First-principles data

Task: estimate the rSCAN result for a sheet of SnS2 (+1.5% biaxial strain in its plane).
Answer: m_e* 0.39 m_0

Task: estimate the PBEsol result for SiP2O7 (P63/m) (+1% biaxial strain in the (0001) plane).
Answer: m_e* 0.54 m_0

Q: What does r²SCAN give for LaTiAl2O6 (I-42m, no. 121) (at 1.5 gigapascals)?
A: The m_e* is 1.34 m_0.

Q: What does PW91 give for Ba3O2S (I4/mmm)?
A: The m_e* is 0.46 m_0.

Task: estimate the WC result for CsKSnCl6 (F-43m, no. 216) (uniaxially strained by -0.8% along [001]).
Answer: m_e* 0.61 m_0

Task: estimate the PBE result for YBO3 (Pm-3m, no. 221).
Answer: m_e* 0.47 m_0

Q: What does LDA give for KIn2Cl3 (Immm)?
A: The m_e* is 0.47 m_0.

Q: What does LDA give for MgScGaO4 (R3m) (+4.5% uniaxial strain along [0001], other dimensions held)?
A: The m_e* is 0.39 m_0.

Task: estimate the PBE result for InAlGaP3 (Cm).
Answer: m_e* 0.20 m_0

As measured, GeBi4Te7 (P-3m1) has an electron mass of 0.27 m_e (298 K, conductivity mass, strongly degenerate n-type, plasma-edge reflectivity).
Q: What does r²SCAN give for GeBi4Te7 (P-3m1, no. 164)?
A: The m_e* is 0.13 m_0.

Task: estimate the revPBE result for Ag2TaNbO6 (P4/m, no. 83).
Answer: m_e* 0.42 m_0

Q: What does SCAN give for Ga2AlP2Sb (I-4m2, no. 119)?
A: The m_e* is 0.10 m_0.

Task: estimate the RPBE result for Mg2CdZnSe4 (P4mm, no. 99) (remark: doubtful).
Answer: m_e* 0.24 m_0

Task: estimate the PBE result for BaSrH4 (P4/mmm, no. 123).
Answer: m_e* 0.52 m_0

Task: estimate the PBEsol result for YAlO3 (R3m, no. 160).
Answer: m_e* 0.41 m_0

Q: What does PBE+D3(BJ) give for InBNAs (P-6m2, no. 187)?
A: The m_e* is 0.18 m_0.

Q: What does r²SCAN give for InGaO3 (R-3, no. 148) ((0001) plane strained biaxially by +1%)?
A: The m_e* is 0.20 m_0.

Task: estimate the r²SCAN result for Rb2TaNbO6 (P4/mmm, no. 123) (remark: doubtful).
Answer: m_e* 0.44 m_0

Q: What does PBEsol give for cubic SrHfO3?
A: The m_e* is 0.46 m_0.

Task: estimate the PBEsol result for InGa3Al2N6 (Cm, no. 8) (uniaxially strained by +2% along [100]).
Answer: m_e* 0.18 m_0

Task: estimate the PBE+U result for Sr2CaHf2O7 (I4mm, no. 107).
Answer: m_e* 0.52 m_0

Task: estimate the PBE result for InAlO3 (R3c, no. 161) ((0001) in-plane biaxial strain of +1.5%, no out-of-plane cell relaxation).
Answer: m_e* 0.26 m_0

Task: estimate the LAK result for InGa3AlP5 (R3m, no. 160).
Answer: m_e* 0.34 m_0

Q: What does r²SCAN give for As3N5 (Imm2, no. 44) ((100) plane strained biaxially by -2.4%)?
A: The m_e* is 0.25 m_0.

Q: What does PBEsol+D3(BJ) give for GeO2 (C2/c) (-0.5% biaxial strain in the (001) plane)?
A: The m_e* is 0.54 m_0.

Q: What does LDA give for GaAlP2 (Cm, no. 8) (remark: doubtful)?
A: The m_e* is 0.33 m_0.

Task: estimate the PBE result for WMoS2Se2 (Cm) (+3.6% uniaxial strain along [001]) (remark: doubtful).
Answer: m_e* 0.70 m_0

Q: What does GFN1-xTB (tight binding) give for W2MoS5Se (Cm, no. 8) (uniaxially strained by +1% along [010]) (remark: doubtful)?
A: The m_e* is 1.03 m_0.

Q: What does PBEsol give for Ca2HgGa2O6 (R-3m, no. 166)?
A: The m_e* is 0.22 m_0.

Q: What does LDA give for PbMgS2 (R3m)?
A: The m_e* is 0.51 m_0.

Task: estimate the PBEsol result for Sc2GaAlO6 (P-6m2, no. 187) (uniaxially strained by -2.25% along [1-100]).
Answer: m_e* 0.55 m_0

Task: estimate the PBE result for LaYO3 (P3m1, no. 156) ((0001) plane strained biaxially by +2.4%).
Answer: m_e* 1.02 m_0